First-principles data

Formula; Space group; Case; Method; Result
TaNbCo3Al3; P4mm; Au substituting for Co (next to 4 Al, 4 Co and 4 Ta), 1 in 12; r2SCAN; "lattice constant a 3.904 Å; cell length c 7.511 Å; average distance from the dopant site to its 12 nearest neighbors 2.788 Å; ΔV_atom/V_atom 1.694 %"
MgYRh; Pnma; aluminum incorporated on the magnesium sublattice, sublattice concentration 1/8; MACE-MPA-0 (machine-learned potential); energy of substitution -0.66 eV
Hf₄In₂BN; P-3m1; selenium incorporated on the boron sublattice, sublattice concentration 1/4; r2SCAN; electronic DOS in a window of about ±0.4 eV centered on the Fermi energy 0.348 states/eV per atom
Zr₄TaS₁₀; C2/m; -; SCAN+rVV10; electronic DOS in a window of about ±0.4 eV centered on the Fermi energy 0.266 states/eV per atom
Sc₃AgZn₈; P3m1; -; PBEsol; electronic DOS in a window of about ±0.4 eV centered on the Fermi energy 0.587 states/eV per atom
Ba₂Au₃Zn₄Sn; P-4m2; neutral interstitial carbon, 30 atoms per supercell, pure elements as reference; PET-MAD-S 1.6 (machine-learned potential); E_f 2.78 eV
NdP₅; P2₁/m; -; r2SCAN; magnetization M 0.51 μB per atom
(0 0 1)-oriented AgF₃ surface; Pnma; 8.4-Å-thick slab; PBEsol; workfunction 8.58 eV